| Compound | Symmetry | System | Theory | Remark | Result |
|---|---|---|---|---|---|
| β-trisilicon tetranitride | #176 | P incorporated on the Si sublattice, charge -1 | r2SCAN | - | Si Bader charge (one atom, 3.6 Å from the defect center) 3.07 e; N Bader charge (one atom, 3.7 Å from the defect center) -2.32 e; N Bader charge (one atom, 4.0 Å from the defect center) -2.32 e; mean Bader charge on 2 N atoms at 4.8 Å from the defect centre -2.32 e; N Bader charge (one atom, 5.1 Å from the defect center) -2.32 e |
| antimony replacing one host atom in the outermost plane of the ruthenium (10$\bar{1}$0) surface | - | - | r2SCAN+rVV10 on rescaled rev-vdW-DF2 geometries | the same calculation in rev-vdW-DF2 missed its lab check on pure metals | E$_{subst}$ for Sb replacing Ru, with μ(Sb) = E(SbH$_{3}$, gas) − (3/2)E(H$_{2}$, gas) and μ(Ru) = E(solid Ru) per atom -3.52 eV; seg. energy (ref. like site at depth 4.6 Å, negative favors this site) -3.08 eV |